{"formula": "clean W(110)", "case": "inhibitor layer of N,N-dimethylaniline (bound by PhNMe2 → C8H10N* + ½ H2), 1.48 nm² cell", "xc": "rev-vdW-DF2//r2SCAN+rVV10", "remark": "r2SCAN+rVV10 missed its lab check on layers' densities and losses; its electronic state is in doubt", "reaction energy per added molecule (from 2 to 2.7 per nm²) [eV]": 1.24}
{"formula": "amorphous Al2O3 with 7.2×10¹⁴ OH/cm²", "case": "inhibitor layer of methanethiol (bound by MeSH + OH* → CH3S* + H2O), 1.11 nm² cell", "xc": "rev-vdW-DF2//r2SCAN+rVV10", "remark": "r2SCAN+rVV10 missed its lab check on layers' densities and losses; one patch of a glass that a learned potential made; the full layer is unfavourable at 200 °C and 100 Pa; the slab has a lower form", "reaction energy per added molecule (from 3.6 to 4.5 per nm²) [eV]": 0.28, "reaction energy per added molecule (from 4.5 to 5.4 per nm²) [eV]": 0.67}
{"formula": "bare Cu(111)", "case": "inhibitor layer of aniline (bound by aniline → C6H6N* + ½ H2), 1.48 nm² cell", "xc": "r2SCAN+rVV10", "remark": "this method missed its lab check on layers' densities and losses; the full layer is unfavourable at 200 °C and 100 Pa", "reaction energy per added molecule (from 4.7 to 5.4 per nm²) [eV]": 0.00, "reaction energy per added molecule (from 5.4 to 6.1 per nm²) [eV]": 4.88}
{"formula": "clean Ru(0001)", "case": "inhibitor layer of trichloro(propyl)silane (bound by Si(nPr)Cl3 → SiC3H7Cl* + 2 Cl*), 1.57 nm² cell", "xc": "optB88-vdW//r2SCAN+rVV10", "remark": "r2SCAN+rVV10 missed its lab check on layers' densities and losses; the first product reacted further", "reaction energy per added molecule (from 0 to 0.6 per nm²) [eV]": -3.65, "reaction energy per added molecule (from 0.6 to 1.3 per nm²) [eV]": -3.59, "reaction energy per added molecule (from 1.3 to 1.9 per nm²) [eV]": -2.78}
{"formula": "clean Mo(110)", "case": "inhibitor layer of butylphosphonic acid (bound by BuPO3H2 → PC4H10O3* + ½ H2), 1.54 nm² cell", "xc": "RPBE//r2SCAN+rVV10", "remark": "r2SCAN+rVV10 missed its lab check on layers' densities and losses", "reaction energy per added molecule (from 0 to 0.7 per nm²) [eV]": -1.25, "reaction energy per added molecule (from 0.7 to 1.3 per nm²) [eV]": -1.00, "reaction energy per added molecule (from 1.3 to 2 per nm²) [eV]": -1.01, "reaction energy per added molecule (from 2 to 2.6 per nm²) [eV]": -1.19, "reaction energy per added molecule (from 2.6 to 3.3 per nm²) [eV]": -1.11, "reaction energy per added molecule (from 3.3 to 3.9 per nm²) [eV]": -1.25}
{"formula": "pristine (-111) facet of monoclinic-phase HfO2", "case": "ordered monolayer of the carboxylic acid C13H23F3O2 (R-COOH → RCOO* + H*, R = 12,12,12-trifluorododecyl, H* on a surface anion)", "xc": "rev-vdW-DF2", "remark": "not checked against measurements; a small difference, which magnifies errors", "reaction energy per added molecule (on going from 2.29 to 4.58 per nm², negative if favourable) [eV]": -2.1}
{"formula": "(0001) face of α-quartz (SiO2) carrying 9.7 geminal silanol groups per square nanometre", "case": "ordered monolayer of the aminosilane C15H35NSi (O-H* + R-SiMe2(NMe2) → O-SiMe2R* + HNMe2, R = undecyl)", "xc": "rev-vdW-DF2", "remark": "not checked against measurements; a small difference, which magnifies errors", "reaction energy per added molecule (on going from 1.95 to 2.44 per nm², negative if favourable) [eV]": -0.7, "reaction energy per added molecule (on going from 2.44 to 3.25 per nm², negative if favourable) [eV]": 0.1}
{"formula": "unfunctionalized TiN(100)", "case": "ordered monolayer of the thiol C8H18S (R-SH → RS* + ½ H2, R = octyl)", "xc": "r2SCAN+rVV10 on rev-vdW-DF2 geometries", "remark": "not checked against measurements; a small difference, which magnifies errors", "reaction energy per added molecule (on going from 3.20 to 3.74 per nm², negative if favourable) [eV]": -2.1, "reaction energy per added molecule (on going from 3.74 to 4.48 per nm², negative if favourable) [eV]": -2.1}